monoclinic NbHgI6 [C2/m] was studied in r²SCAN+rVV10, where its net moment equals 0.00 μB per atom.

Within r²SCAN+U, orthorhombic Co2OF3 [Cmcm] is found to have an electrons per atom (filled shells, Co 3d) of 7.0, a band centre from the valence band top (filled shells, Co 3d) of -3.47 eV, an electrons per atom (filled shells, O 2p) of 5.0, a band centre from the valence band top (filled shells, O 2p) of -2.96 eV, an electrons per atom (filled shells, F 2p) of 5.7 and a band centre from the valence band top (filled shells, F 2p) of -4.54 eV.